Computed values

When SiH3(NSi2H6) adsorbed on a full inhibitor layer of butanethiol (bound by BuSH → C4H9S* + ½ H2; 6.1 per nm²) on clean W(110) surface (A = 1.48 nm² per cell) is calculated with r2SCAN+rVV10, the net Bader charge on the adsorbed molecule is 0.01 e.
We ran r2SCAN+rVV10 on tetrakis(dimethylamido)hafnium adsorbed on a full inhibitor layer of 1,2-ethanedithiol (bound by ethanedithiol → C2H5S2* + ½ H2; 3.2 per nm²) on clean Ru(0001) surface (A = 1.57 nm² per cell) (remark: the inhibitors move aside, over an unknown barrier) and found that its net Bader charge on the adsorbed molecule is -0.05 e.